Simulation summary

Task: estimate the r²SCAN result for the tin–tin complex ($\mathrm{Sn_{Hf}}$–$\mathrm{Sn_{Hf}}$) in monoclinic hafnia.
Answer: metastable (-/0) acceptor level above the valence band 3.96 eV, metastable (2-/-) double acceptor level above the valence band 3.52 eV and metastable (3-/2-) triple acceptor level above the valence band 4.41 eV

Q: What does r²SCAN with HSE06 band edges give for Zn vacancy in SrZn2As2 (P-3m1) (in the growth that favours it most)?
A: The defect formation energy at the valence band maximum (q = 0) is 1.61 eV, the defect formation energy at the valence band maximum (q = -1) is 1.63 eV and the defect formation energy at the valence band maximum (q = -2) is 1.69 eV.

Task: estimate the r²SCAN result for Cu$_3$AsO$_4$ (1 1 1) (P$\bar{4}$3m) (top layer a half-occupied layer of O, then 3 O and, on the other side, top layer a half-occupied layer of O, then Cu$_3$As).
Answer: mean tensile surface stress τ (in-plane average) 1.2 N/m

Q: What does r²SCAN+rVV10 give for Ta$_2$MoSe$_6$ (C2/m)?
A: The shortest Ta–Se distance is 2.47 angstrom and the shortest Mo–Se distance is 2.60 angstrom.

Task: estimate the PBE0 result for the silicon–vacancy complex ($\mathrm{Si_{Sc}}$–$\mathrm{V_{Sc}}$) in C-type scandia (remark: the host may rearrange around Si_Sc–v_Sc(+1)).
Answer: (2-/+) transition level above the valence band 2.18 eV

Task: estimate the r²SCAN result for ZrTa$_2$N (P4/nmm).
Answer: shortest Ta–N distance 2.09 angstrom, shortest Zr–N distance 2.22 angstrom and minimum Ta–Ta interatomic distance 2.81 angstrom

Q: What does r²SCAN with HSE06 band edges give for an aluminum-on-sulfur antisite in CaAl$_4$S$_7$ (Pmn2$_1$) (4b (0.24, 0.82, 0.35)) (remark: further charges may be stable)?
A: The photoluminescence linewidth at 300 K for recombination of a valence-band hole with the defect in charge state -1 is 0.48 eV.

Q: What does DD-RSH-CAM give for a substitutional silicon impurity at the gallium site in ZnGa$_3$ON$_3$ (P1) (Wyck. 1a, frac. coords. 0.16 0.83 0.75) (remark: further charges may be stable)?
A: The (0/+) donor level above the valence band is 3.18 eV and the (0/+) donor level below the conduction band is 0.03 eV.

Q: What does r²SCAN give for AuCu3-type YSn$_3$ (1 1 0) (top layer YSn, then 2 Sn and, on the other side, top layer 2 Sn, then YSn)?
A: The average surface energy is 0.57 J m-2 and the mean tensile surface stress τ (in-plane average) is 1.4 N/m.

Task: estimate the HSE06 result for a substitutional silicon impurity at the nitrogen site in magnesium imide (MgNH) (P6/m) (remark: further charges may be stable).
Answer: (+/3+) transition level above the valence band 1.76 eV, (+/3+) transition level below the conduction band 1.75 eV, (0/+) donor level above the valence band 2.00 eV, (0/+) donor level below the conduction band 1.51 eV, (-/0) acceptor level above the valence band 2.80 eV and (-/0) acceptor level below the conduction band 0.71 eV

Task: estimate the r²SCAN result for Cu$_2$HgSnTeS$_3$ (1 1 0) (Cm) (top layer S, then Cu).
Answer: E$_{vac}$ − E$_F$ 6.16 eV

Q: What does r²SCAN give for Cu$_3$PSe$_2$S$_2$ (0 1 0) (Pmn2$_1$) (top layer Cu$_2$S$_2$, then CuPSe)?
A: The outward displacement of the outermost S atoms relative to the slab centre is 0.08 angstrom and the outward displacement of the outermost Cu atoms relative to the slab centre is -0.67 angstrom.

Q: What does r²SCAN+rVV10 give for GeB2O5 (P1)?
A: The exfoliation energy is 13.4 meV Å⁻², the E$_{exfol}$/atom is 40 meV atom⁻¹, the monolayer ionization energy is 8.64 eV and the monolayer electron affinity χ is 2.70 eV.

Task: estimate the r²SCAN result for Hf$_2$Ni$_3$Rh$_3$ (0 1 0) (Pmmm) (top layer Hf$_2$Rh$_2$, then Ni$_3$Rh).
Answer: E$_{vac}$ − E$_F$ 4.65 eV

Q: What does r²SCAN with HSE06 band edges give for interstitial hydrogen in AlSiP$_3$ (Pnma) (growth conditions most conducive to defect formation)?
A: The defect formation energy at the valence band maximum (q = +1) is 0.97 eV and the defect formation energy at the valence band maximum (q = -1) is 2.42 eV.

Q: What does r²SCAN give for a (1 0 1) slab of yttrium nickel borocarbide (YNi$_2$B$_2$C) (I4/mmm) (top layer a half-occupied layer of Y, then Ni)?
A: The E$_{vac}$ − E$_F$ is 2.52 eV.

Task: estimate the HSE06 result for the chlorine–nitrogen complex ($\mathrm{Cl_{C}}$–$\mathrm{N_{C}}$) in 4H-silicon carbide.
Answer: E$_b$ (Fermi level in the middle of the gap, > 0 is attractive) -0.77 eV, E$_b$ (Fermi level at the conduction band minimum, > 0 is attractive) 0.64 eV and E$_b$ (neutral pair from neutral constituents, > 0 is attractive) 0.89 eV

Task: estimate the r²SCAN+rVV10 with HSE06 band edges result for a cadmium vacancy in Cd$_2$TeSe (I$\bar{4}$2d).
Answer: no. of unpaired e⁻ (charge +2) 0.00, no. of unpaired e⁻ (charge 0) 0.00, no. of unpaired e⁻ (charge -1) 1 and no. of unpaired e⁻ (charge -2) 0.00

Task: estimate the r²SCAN result for a random alloy of Cu2Cd0.25Mn0.75SiSe4 (Pmn21).
Answer: mixing energy 0.7 meV atom⁻¹, regular-solution interaction parameter 0.028 eV per shared site, net spin magnetic moment per atom 0.00 Bohr magnetons per atom, crystallographic density D$_x$ 5.13 g cm⁻³ and relative excess volume V^E/V$_{Vegard}$ 0.0 %

Q: What does HSE06 give for Rb$_3$Er(PO$_4$)$_2$ (0001) (P$\bar{3}$m1) (top layer a half-occupied layer of Rb, then O, from the bulk band edges) (remark: 4f levels left out)?
A: The electron affinity (EA) is -0.60 eV.

Task: estimate the HSE06 result for BiScSe$_3$ (1 0 $\bar{1}$) (P2$_1$/m) (top layer Se, then Se and Sc, from the bulk band edges).
Answer: ionisation energy 5.81 eV

Task: estimate the r²SCAN result for TlBaVO$_4$ (0 0 1) (Pnma) (top layer Ba, then 2 O).
Answer: bulk CBM minus lowest unoccupied surface-state energy 0.13 eV and direction-averaged surface stress (tensile positive) -0.1 N/m

Task: estimate the HSE06 result for the fluorine–gallium complex ($\mathrm{F_{O}}$–$\mathrm{Ga_{Ge}}$) in rutile germania (remark: shallow levels aren't counted).
Answer: charge state stable across the entire band gap 0 e

Task: estimate the r²SCAN with HSE06 band edges result for interstitial H in ilmenite-type CuVO3 (R-3).
Answer: ZPL energy for hole capture by the 0 charge state 0.95 eV, structural relaxation energy after a defect of charge 0 captures a hole 0.23 eV, average phonon energy for hole capture in charge state 0 53 meV, Huang–Rhys factor (lower bound) for hole capture in the 0 charge state 4.3, classical barrier for nonradiative hole capture in charge state 0 0.56 eV and emission peak energy for radiative hole capture in charge state 0 0.72 eV

Q: What does r²SCAN give for Si on In's site next to Si on In's site in zinc-blende InP (F-43m)?
A: The lowest calculated energy vs. the NN pair (charge +2, separation 5.91 Å) is -0.24 eV.

Q: What does r²SCAN+rVV10 give for In$_2$Se$_2$S (1 0 1) (I4$_1$md) (top layer a half-occupied layer of In, then S)?
A: The E$_{vac}$ − E$_F$ is 5.36 eV.

Q: What does r²SCAN give for Sm$_2$Co$_5$Ga$_2$ (0001) (R$\bar{3}$m) (top layer a half-occupied layer of Co, then Sm)?
A: The E$_{vac}$ − E$_F$ is 2.49 eV.

Q: What does r²SCAN with HSE06 band edges give for a substitutional fluorine impurity at the oxygen site in K$_7$BaY$_2$B$_{15}$O$_{30}$ (R32) (18f (0.04, 0.15, 0.63))?
A: The (0/+) donor level above the valence band is 5.07 eV, the (0/+) donor level below the conduction band is 1.11 eV, the (-/0) acceptor level above the valence band is 5.55 eV and the (-/0) acceptor level below the conduction band is 0.63 eV.

Task: estimate the r²SCAN+U result for strontium iron tungstate (Sr$_2$FeWO$_6$) (P2$_1$/c).
Answer: calculated smallest valence-to-conduction band separation at the same k-point 1.65 eV and calculated band gap with SOC 1.59 eV

Q: What does r²SCAN+rVV10 give for carbon (C) (P6/mmm)?
A: The relaxation strain of the exfoliated layer is 0.0 %, the center-to-center distance between adjacent layers in the bulk is 3.55 angstrom and the closest atomic contact between neighboring layers is 3.55 angstrom.

Task: estimate the r²SCAN+rVV10 result for a disordered solid solution of Ba$_{2.238}$Ca$_{0.762}$SnO (Pm$\bar{3}$m) (remark: HSE06's gap comes out narrower than the semilocal one, so one of them is wrong).
Answer: formation energy -1.67 eV per atom

Q: What does r²SCAN give for Cu$_2$InO$_4$ (I4$_1$/a)?
A: The shortest Cu–O distance is 1.87 angstrom and the shortest In–O distance is 2.25 angstrom.